* ZnB12C2 in Imma, #74: DFT-HSE06 calculated Eg 1.8 eV